DFT results

Crystal, Space group, Theory, Surface energy [J m⁻²]
L12 Ni3Ge(211) surface, Pm-3m, r2SCAN, 2.12